DFT results

A Zn atom (bonded to 4 O; 3.07 Å from the defect) at an O vacancy (charge +2; the missing O was bonded to 2 In and 2 Zn; nearest metals In at 2.2 Å, In at 2.4 Å, Zn at 2.7 Å, Zn at 2.9 Å and Zn at 3.1 Å) in amorphous InGaZnO4 (cooled at 270 K/ps) was studied in LAK on r²SCAN geometries (remark: such values missed their lab check; a learned potential made the glass), where its quadrupole coupling C_Q of ⁶⁷Zn equals 28.6 MHz.